Simulation summary

AM05 run on Al2SrTe4 (I422) finished: calculated band-gap energy = 1.55 eV
DFT-HSE06 run on rutile niobium dioxide, under 2.5 GPa finished: calculated band-gap energy = 0.00 eV [measured: NbO2 (I41/a) at ambient pressure: band gap 0.88 eV]
rMS-RPBEl run on Ag2Cu4Pt (I4/mmm) finished: calculated band-gap energy = 0.00 eV
r²SCAN0 run on Al3AsNP (Imm2), under 10 GPa finished: calculated band-gap energy = 2.37 eV
DFT-r2SCAN run on Cd3Te4Zn (R3m) finished: calculated band-gap energy = 1.15 eV
evGW@r²SCAN run on AuClCsI (Cm) finished: calculated band-gap energy = 6.83 eV
DFT-HSE06 run on In3NaP2S2 (P-4m2) finished: calculated band-gap energy = 1.78 eV
DFT-HSE06 run on BaLuP2Pd2 (P-3m1) finished: calculated band-gap energy = 0.00 eV
HISS run on AlCo2NiPtSi (I212121) finished: calculated band-gap energy = 0.00 eV
HSE06+D3(BJ) run on GaIn3SSeTe2 (Cm), +2.25% shear, axes [001] and [010] finished: calculated band-gap energy = 1.13 eV
DFT-PBEsol run on Hf2Si (dihafnium silicide) (I4/mcm), biaxially strained by +2.4% in the (001) plane, cell otherwise fixed finished: calculated band-gap energy = 0.00 eV
DFT (LDA) run on Bi2Sn2Te5 (P-3m1) finished: calculated band-gap energy = 0.40 eV